Computed values

magnesium cadmium sulfide (MgCd2S3) (Imm2) was studied in HSE06 with spin-orbit coupling, where its calculated energy gap equals 2.80 eV.